First-principles data

Calculations on gaseous WF5(NiPr2)⁻ (doublet, anion of: (diisopropylamido)pentafluorotungsten) with ωB97X-D3(BJ) yield a largest ∠F–W–N of 177 deg.